Calculated properties

a-InGaZnO$_4$ (cooling rate 270 K/ps), O atom (bonded to 1 Ga and 3 Zn; 3.88 Å from the defect) at an O vacancy holding one H (charge +1; as H on metal; the missing O was bonded to 1 In, 1 Ga and 2 Zn; nearest metals Ga at 1.9 Å, Zn at 2.0 Å, In at 2.1 Å, Zn at 2.6 Å and Ga at 3.5 Å) by HSE06 on r2SCAN geometries (remark: such values missed their lab check; a learned potential made the glass; the sign means little, as η is near 1) -> ¹⁷O quadrupole coupling constant (C_Q) 2.82 MHz